Calculated properties

Task: estimate the r2SCAN result for the point defect V_O in melt-quenched amorphous TeO2 (mean over sites) (remark: the same calculation in HSE06 failed its lab check; a learned potential made the glass).
Answer: (2+/2-) transition level above the valence band 1.79 eV

Q: What does r2SCAN+rVV10 give for melt-quenched amorphous tantalum barium oxide (Ta0.87Ba0.13O2.305) (remark: a learned potential made the glass)?
A: The volumetric mass density is 7.471 g/cm³, the E-modulus is 90.850 GPa, the average cation coordination is 6.094, the average bond length is 2.117 Å and the formation energy is -3.094 eV per atom.

Task: estimate the r2SCAN+rVV10 result for melt-quenched amorphous indium magnesium oxide (Mg/(In+Mg) = 0.26) (remark: a learned potential made the glass).
Answer: isochoric specific heat capacity from harmonic phonons at 100 K 0.175 J/g·K, isochoric specific heat capacity from harmonic phonons at 150 K 0.262 J/g·K, isochoric specific heat capacity from harmonic phonons at 200 K 0.330 J/g·K, isochoric specific heat capacity from harmonic phonons at 250 K 0.378 J/g·K, isochoric specific heat capacity from harmonic phonons at 300 K 0.412 J/g·K and isochoric specific heat capacity from harmonic phonons at 400 K 0.453 J/g·K

Q: What does r2SCAN give for a-Co-P-Ta (21 at.% P and 18 at.% Ta, balance Co) (remark: a learned potential made the glass)?
A: The isochoric specific heat capacity from harmonic phonons at 100 K is 0.171 J/g·K, the isochoric specific heat capacity from harmonic phonons at 150 K is 0.234 J/g·K, the isochoric specific heat capacity from harmonic phonons at 200 K is 0.268 J/g·K, the isochoric specific heat capacity from harmonic phonons at 250 K is 0.288 J/g·K, the isochoric specific heat capacity from harmonic phonons at 300 K is 0.300 J/g·K and the isochoric specific heat capacity from harmonic phonons at 400 K is 0.313 J/g·K.

Task: estimate the r2SCAN+rVV10 result for melt-quenched amorphous Te-S-Ge-As (37 at.% S, 18 at.% Ge and 5 at.% As, balance Te) (remark: a learned potential made the glass; the alloy has partly unmixed).
Answer: relative permittivity εr (static) 16.3

Task: estimate the r2SCAN+rVV10 result for melt-quenched amorphous silicon strontium aluminum oxide (Sr/(Si+Sr+Al) = 0.27, Al/(Si+Sr+Al) = 0.23) (remark: a learned potential made the glass; this method failed its lab check; its conductivities tend to be low).
Answer: κAF at 600 K 0.887 W/m-K

Task: estimate the r2SCAN+rVV10 result for melt-quenched amorphous tantalum bismuth zinc titanium oxide (Bi/(Ta+Bi+Zn+Ti) = 0.25, Zn/(Ta+Bi+Zn+Ti) = 0.09, Ti/(Ta+Bi+Zn+Ti) = 0.08) (remark: a learned potential made the glass; this method failed its lab check; its conductivities tend to be low).
Answer: κAF at 600 K 0.721 W/m-K

Q: What does r2SCAN+rVV10 give for melt-quenched amorphous Se-Ge-Te (25 at.% Ge and 15 at.% Te, balance Se) (remark: a learned potential made the glass)?
A: The isochoric specific heat capacity from harmonic phonons at 500 K is 0.289 J/g·K and the isochoric specific heat capacity from harmonic phonons at 600 K is 0.291 J/g·K.